Computed values

Q: What does transition-state theory on r2SCAN+rVV10 give for the reaction Ti(NMe2)4 → C8H23N4Ti* + H* (by C-H scission; Ti(NMe2)4 = tetrakis(dimethylamido)titanium) on clean (111) surface of copper (supercell area 0.88 nm², p_gas = 10 Pa) (remark: this method missed its lab check on sticking probabilities; assumes that the H is carried off; crowded by its periodic images; with estimated vibrations)?
A: The log10 of net reaction events per site per second at 150 °C, disregarding competing reactions is 3.4, the log10 of net reaction events per site per second at 250 °C, disregarding competing reactions is 2.2, the log10 of net reaction events per site per second at 350 °C, disregarding competing reactions is 1.2 and the log10 of net reaction events per site per second at 450 °C, disregarding competing reactions is 0.6.

Task: estimate the transition-state theory on ωB97M-V//PBE0-D3(BJ) with Lindemann falloff result for the gas-phase reaction Al(N(CH3)2)2(MeCp) → Al(cyclo[C(CH2)CHCHCHCH])(N(CH3)2) + HN(CH3)2 (remark: this method missed its lab check on main-group rates; the saddle lies below the separated products).
Answer: common logarithm of an upper bound to k in s⁻¹ at 300 °C, N₂ bath gas at 100 Pa -2.3

Task: estimate the HSE06-D3(BJ)//r2SCAN+rVV10 result for the reaction [C5H13O2Si]* + Ru(tmm)(CO)3 → [C5H13O2Si]Ru(tmm)(CO)2* + CO (Ru(tmm)(CO)3 = tricarbonyl(trimethylenemethane)ruthenium) at a full inhibitor layer of trimethoxy(propyl)silane (bound by Si(nPr)(OMe)3 + H* → SiC5H13O2* + CH4O; 1.6 per nm²) on a-Ta₂O₅ (4.7 OH/nm²) (slab cell with a surface area of 1.27 nm²) (remark: not checked against measurements; an unconfirmed saddle; one patch of a glass that a learned potential made; the slab has a lower form).
Answer: ETS relative to the separated reactants 1.23 eV and transition-state energy relative to the adsorbed state 1.98 eV

Task: estimate the r2SCAN with spin–orbit coupling + Boltzmann transport result for In₃Pd₂ in P3̄m1, trigonal (remark: the same calculation in r2SCAN missed its lab check).
Answer: electron-phonon resistivity at 295 K along [100] 7.81 micro-ohm cm, ρph along the c axis at 295 K 12.0 micro-ohm cm and phonon-limited electrical resistivity at 295 K, averaged over directions 8.84 micro-ohm cm